Calculated properties

| Formula | Space group | Method | Remark | Result |
|---|---|---|---|---|
| cubic perovskite TaKO3 | - | r²SCAN for the defects, against the other code's G0W0 band edges | - | p-type doping limit above G0W0's valence-band top 1.13 eV; n-type doping limit below G0W0's conduction-band bottom -1.13 eV |
| ZrBaO3 | I4/mcm, tetragonal | r²SCAN for the defects, against the other code's G0W0 band edges | - | p-type doping limit above G0W0's valence-band top 1.22 eV; n-type doping limit below G0W0's conduction-band bottom -0.50 eV |
| Sn2O3 | R-3, rhombohedral | r²SCAN+rVV10 for the defects, against the other code's G0W0 band edges | relaxed again to a c axis 10% shorter than its try's | p-type doping limit above G0W0's valence-band top 1.16 eV |
| Sc3InO6 | Ia-3 | r²SCAN for the defects, against the other code's G0W0 band edges | - | p-type doping limit above G0W0's valence-band top 1.23 eV; n-type doping limit below G0W0's conduction-band bottom 0.29 eV |
| BiSrSbO6 | P312, trigonal | r²SCAN for the defects, against the other code's G0W0 band edges | - | p-type doping limit above G0W0's valence-band top 2.09 eV; n-type doping limit below G0W0's conduction-band bottom -0.67 eV |